Simulation summary

(110) V3Mn surface (space group Fm-3m), t_film = 4.1 Å | PBEsol | vacuum work function: 4.65 eV
ordered Cs1.5K0.5AgSb0.5As0.5 (space group Pm) | PBEsol (remark: doubtful) | electron band mass: 0.46 m0
In2CuCl2Br2 (space group I4/mmm) | PBEsol+DMFT | largest long-lived d-shell local moment in the paramagnetic state: 0.003 μB | largest instantaneous d-electron local moment: 0.155 μB | quasi-particle mass in units of the bare band mass: 1.000
Mg3GaSn4 (space group Pmmm), neutral interstitial hydrogen (H_i), vs. pure elements, 32 atoms/cell | PBEsol | formation energy E_f: 0.57 eV